When zinc blende AlN with Cr on 4.17% of the cation sites (stress-free, one quasi-random Al46Cr2N48 cell) is calculated with HSE06 on r2SCAN+rVV10 geometries (remark: this method missed its lab check), the computed band gap (counting any defect levels) is 1.86 eV. We ran HSE06 on r2SCAN+rVV10 geometries on Ca-doped SrZrO$_3$ perovskite (6 Ca replacing Sr per 8 f.u.) (one SQS supercell relaxed to zero stress, P21/m symmetry) (remark: not checked against measurements) and found that its computed band gap is 5.62 eV. We ran r2SCAN+rVV10 on TiO$_2$ in the rutile structure with Si occupying 1 of the Ti sites in 8 formula units (pseudomorphic (001) layer, equibiaxial strain 0%, crystal symmetry C2/m) (remark: not checked against measurements) and found that its computed band gap is 2.22 eV. We ran DFT (LDA) on monoclinic (P21/c) ZrO2 with Al on 12.5% of the cation sites and compensating vacancies on 3.12% of the O sites, with the dopants filling adjacent cation planes in turn, normal to the polar phase's b axis (stress-free, Zr28Al4O62 cell) (remark: not checked against measurements) and found that its computed band gap (counting any defect levels) is 3.70 eV. When Lu-doped layered hexagonal AlN (33.3% of cation sites, layers held flat) (Al$_{32}$Lu$_{16}$N$_{48}$ SQS supercell, one configuration, coherent with wurtzite (0001) at 0% biaxial strain) is calculated with DFT-r2SCAN (remark: the same calculation in HSE06 missed its lab check), the computed band gap (counting any defect levels) is 1.89 eV. We ran HSE06 on r2SCAN+rVV10 geometries on Ca and Ta co-doped wurtzite AlN (25% and 12.5% of cation sites, respectively) (zero pressure, single Al$_{30}$Ca$_{12}$Ta$_6$N$_{48}$ SQS realization, lowest switching path found with all atoms free to move independently, 48 f.u.) and found that its computed band gap (at the transition state) is 2.34 eV. When zb-GaN:Hf with Hf on 18.8% of cation sites and compensating cation vacancies on 6.25% (zero stress, one Ga$_{36}$Hf$_9$N$_{48}$ special quasirandom structure (SQS)) is calculated with HSE06 on r2SCAN+rVV10 geometries (remark: this method missed its lab check), the computed band gap (counting any defect levels) is 2.23 eV. When wurtzite AlN doped with 33.3% Ga on the cation sites (zero stress, one Al$_{32}$Ga$_{16}$N$_{48}$ special quasirandom structure (SQS)) is calculated with HSE06 on r2SCAN+rVV10 geometries (remark: this method missed its lab check), the computed band gap (counting any defect levels) is 4.75 eV. We ran HSE06 on r2SCAN+rVV10 geometries on the Ruddlesden-Popper form of Sr$_3$Zr$_2$O$_7$ ((001) film at -2% biaxial strain, space group Cmc21) (remark: not checked against measurements) and found that its computed band gap is 5.48 eV. We ran HSE06 on r2SCAN+rVV10 geometries on polar orthorhombic (Pca21) HfO$_2$ with Ti on 6.25% of the cation sites ((111) film, -3% biaxial strain, Hf$_{30}$Ti$_2$O$_{64}$ SQS cell, homogeneous polarization switching with polar and spacer layers interchanged) and found that its computed band gap (at the transition state) is 4.67 eV. When polar orthorhombic (Pca21) HfO$_2$ with Te on 6.25% of the cation sites (zero stress, single Hf$_{30}$Te$_2$O$_{64}$ SQS cell, homogeneous polarization switching with polar and spacer layers interchanged) is calculated with HSE06 on r2SCAN+rVV10 geometries, the computed band gap (at the transition state) is 4.79 eV. When La-Ta co-doped m-HfO$_2$ (P21/c), 6.25 cat% La and 6.25 cat% Ta (ε$_{xx}$ = ε$_{yy}$ = 0% referred to the polar phase's (001) plane, this phase's own lowest-energy orientation, one SQS realization, Hf$_{28}$La$_2$Ta$_2$O$_{64}$) is calculated with HSE06 on r2SCAN+rVV10 geometries (remark: not checked against measurements), the computed band gap (counting any defect levels) is 5.24 eV. We ran DFT-r2SCAN on thulium-doped tetragonal ZrO$_2$ (space group P42/nmc) with Tm on 12.5% of its cation sites and compensating vacancies on 3.12% of its O sites (zero stress, one Zr$_{28}$Tm$_4$O$_{62}$ special quasirandom structure (SQS)) (remark: not checked against measurements; 4f levels left out) and found that its computed band gap (counting any defect levels) is 4.46 eV. We ran HSE06 on r2SCAN+rVV10 geometries on polar orthorhombic (Pca21) HfO$_2$ with Ce on 6.25% of the cation sites ((001) film, -1% biaxial strain, one Hf$_{30}$Ce$_2$O$_{64}$ SQS, lowest-barrier unconstrained switching path found, 32 f.u.) and found that its computed band gap (at the transition state) is 4.14 eV. We ran HSE06 on r2SCAN+rVV10 geometries on wurtzite ZnO doped with 8.33% Sr on the cation sites (zero pressure, single Zn$_{44}$Sr$_4$O$_{48}$ SQS realization, lowest switching path found with all atoms free to move independently, 48 f.u.) and found that its computed band gap (at the transition state) is 2.72 eV. We ran HSE06 on r2SCAN+rVV10 geometries on tetragonal (P42/nmc) Hf0.5Zr0.5O2 (clamped to the polar phase's (111) plane at -1% biaxial strain, in its own lowest orientation, one quasi-random Hf16Zr16O64 cell) (remark: not checked against measurements) and found that its computed band gap is 5.92 eV. We ran HSE06 on r2SCAN+rVV10 geometries on Ga$_{0.75}$Sc$_{0.25}$N in the NaCl (B1) structure containing 16.7% indium on the metal sites (zero stress, one Ga$_{28}$Sc$_{12}$In$_8$N$_{48}$ special quasirandom structure (SQS)) (remark: this method missed its lab check) and found that its computed band gap (counting any defect levels) is 2.42 eV. When polar orthorhombic (Pca21) ZrO2 with In on 3.12% of the cation sites and Nb on 3.12% of the cation sites (stress-free, one quasi-random Zr30InNbO64 cell) is calculated with HSE06 on r2SCAN+rVV10 geometries (remark: not checked against measurements), the computed band gap (counting any defect levels) is 4.66 eV. When Pca21-phase HfO$_2$ doped with 6.25% La and 3.12% Ce (cation-site basis) and containing 1.56% compensating O vacancies (O-site basis) (zero pressure, single Hf$_{29}$La$_2$CeO$_{63}$ SQS realization, uniform (no nucleation or domain walls) switching via Pbcm with through-plane O displacement past the cations) is calculated with HSE06 on r2SCAN+rVV10 geometries, the computed band gap (at the transition state) is 3.59 eV. We ran HSE06 on r2SCAN+rVV10 geometries on TiO$_2$ (anatase) (pseudomorphic (112) layer, equibiaxial strain +3%, crystal symmetry C2/c) (remark: not checked against measurements) and found that its computed band gap is 3.63 eV. We ran r2SCAN+rVV10 on the 180° domain wall on (11-20) in wurtzite CdS (the armchair inversion boundary, at -3% biaxial strain across the polar axis) (remark: not checked against measurements; small changes of the gap are unreliable) and found that its computed band gap (of a single domain, on the supercell's k-mesh) is 1.51 eV, its computed band gap (with the walls, on the supercell's k-mesh) is 1.56 eV, its ΔE$_{VBM}$ relative to a single domain is 0.02 eV and its CBM relative to the single-domain CBM is 0.06 eV. We ran r2SCAN+rVV10 on the polar Pca2₁ phase of HfO$_2$ with 3.12 cat.% Ca and compensating vacancies on 1.56% of O sites (ε$_{xx}$ = ε$_{yy}$ = -2% referred to the polar phase's (001) plane, this phase's own lowest-energy orientation, one SQS realization, Hf$_{31}$CaO$_{63}$) (remark: not checked against measurements) and found that its computed band gap (counting any defect levels) is 4.10 eV. We ran HSE06 on r2SCAN+rVV10 geometries on oxygen-deficient Al-doped rutile TiO$_2$ (2 Ti-site Al and 1 O vacancy in 8 f.u.) (coherent epitaxial (110) film on MoO$_2$, most stable of the arrangements tested, P1 structure) (remark: not checked against measurements) and found that its computed band gap is 4.11 eV. When wurtzite GaN with Y on 16.7% of the cation sites ((0001) film at -3% biaxial strain, one quasi-random Ga40Y8N48 cell) is calculated with DFT-PBEsol (remark: the same calculation in HSE06 missed its lab check), the computed band gap (counting any defect levels) is 1.92 eV.